Simulation summary

r2SCAN+U gives Mg30CoFeO32 [No. 123] a mass density of 3.77 g/cm³ and an E_hull (compound itself excluded from the hull) of 6 meV atom⁻¹.
r2SCAN+rVV10 gives Ba2Ta2O7 [No. 139] a magnetic moment of 0.0 μB per atom.